When a sheet of GeGaSbSe (P3m1) (1 layer) is calculated with HSE12, the computed direct gap Eg,dir is 1.544 eV and the reciprocal of the direction-averaged inverse hole effective mass is 0.139 m0. When LiN3 (R-3m) is calculated with r2SCAN, the volume is 11 A^3/atom. When the (010) surface of YScMn2CSi2 (Cm) (7.4 Å film) is calculated with r2SCAN, the work function is 3.9 eV. We ran PBEsol on a neutral Co-on-Hf antisite in HfFeCo4 (F-43m) (24-atom cell, from the pure elements) and found that its formation energy E_f is 2.4 eV. When a neutral Zn vacancy (V_Zn) (site 1 of 2) in ordered Hf0.5Ti0.5IrCoZn (P-4m2, No. 115) (32-atom cell, from the pure elements) is calculated with PBEsol, the formation energy E_f is 3.0 eV. When the M-type GdTaO4(110) surface (C2/c, No. 15) (14.4 Å film) is calculated with PBEsol, the total magnetic moment per atom is 1.2 μB/atom. When a neutral Ga-on-P antisite (Ga_P) (site 1 of 4) in GaAl5P4As2 (P3m1, No. 156) (36-atom cell) is calculated with r²SCAN+D4 (remark: doubtful: the moment doesn't fit the electron count, so bands are partly filled on this k-mesh), the total magnetization of the cell is 1.75 μ_B and the maximum atom-resolved spin moment is 0.301 μ_B. When a nanosheet of Bi2STeI2 (Pm, No. 6) (2 layers) is calculated with HISS+SOC, the computed direct gap Eg,dir is 0.948 eV. When the (100) surface of ScZr2Zn5 (I4/mmm) (8.9 Å film) is calculated with HSE06, the N(E) within ~0.2 eV of EF is 0.565 states/eV per atom. We ran r²SCAN+rVV10 on a neutral Cr-on-Sc antisite (Cr_Sc) in ScZnCrO4 (Imma, No. 74) (28-atom cell) and found that its total magnetization of the cell is 3 μ_B and its maximum atom-resolved spin moment is 2.570 μ_B. We ran HSE06+D3(BJ) on a sheet of Hf3Te2 (I4/mmm) (2 layers) and found that its N(E) within ~0.2 eV of EF is 0.288 states/eV per atom. When Au5CuBi4 (I4, No. 79) is calculated with PBEsol, the volume is 22 A^3/atom. When the (100) surface of SrAg4 (I4/mmm) (6.4 Å film) is calculated with r2SCAN, the nearest-neighbor distance averaged over all atoms is 2.814 Å, the vertical distance between the film's topmost and bottommost nuclei is 4.539 Å and the minimum interatomic distance is 2.619 Å. We ran r2SCAN on a neutral H interstitial (H_i) in PdZn8 (I4/mmm, No. 139) (27-atom cell, Zn-rich) and found that its formation energy E_f is 1.3 eV. When the Rb2AgBiCl6(100) surface (I4/m, No. 87) (7.3 Å film) is calculated with LDA (remark: doubtful: it includes the strain energy of another functional's geometry), the specific surface energy is 0.3 J m⁻². When the AlP3(10-11) surface (R-3m, No. 166) (10.2 Å film) is calculated with r2SCAN, the nearest-neighbor distance averaged over all atoms is 2.263 Å, the vertical distance between the film's topmost and bottommost nuclei is 7.521 Å and the minimum interatomic distance is 2.190 Å. We ran r²SCAN+SOC on Sr substituting for In in Pd3In (Pm-3m) (1 in 8) and found that its N(E) within ~0.4 eV of EF is 0.690 states/eV per atom. When As2Te3 (P-1, No. 2) is calculated with r²SCAN+D3(BJ), the cell parameter a is 4.039 Å, the lattice constant b is 4.044 Å and the c-axis length is 10.19 Å. We ran HSEsol on Hf substituting for Sr (site 1 of 2) in Sr3SbO6 (R-3) (1 in 12) and found that its N(E) within ~0.4 eV of EF is 0.381 states/eV per atom. When the (110) surface of YScAgCu (F-43m) (7.2 Å film) is calculated with PBEsol, the work function is 3.4 eV. When Au at the Sn position (Au_Sn) in RuSn2 (I4/mcm, No. 140) (1 in 16) is calculated with PET-OMat-S (machine-learned potential), the substitutional energy is 0.8 eV. When the (100) surface of Mg2Zn3S5 (I-4m2) (3.9 Å film) is calculated with GAM (remark: doubtful: it includes the strain energy of another functional's geometry), the specific surface energy is 0.4 J m⁻². When ordered Ag2Si0.75Ge0.25S3 (P1, No. 1) is calculated with PBEsol, the volume is 21 A^3/atom. We ran optB88-vdW on YAlO3 (Pnma) (remark: doubtful: it includes the strain energy of another functional's geometry) and found that its formation enthalpy is -3.7 eV/atom. As measured, it has a formation enthalpy of -1813.4 kJ/mol (perovskite, 298 K).